crystal & symmetry & method & imaginary part of the interband dielectric function at 0.5 eV & imaginary part of the interband dielectric function at 0.75 eV & imaginary part of the interband dielectric function at 1 eV & imaginary part of the interband dielectric function at 1.25 eV & imaginary part of the interband dielectric function at 1.5 eV & imaginary part of the interband dielectric function at 2 eV \\
\hline
Hf6N & P-31c & r²SCAN & 40 & 42 & 36 & 28 & 27 & 19 \\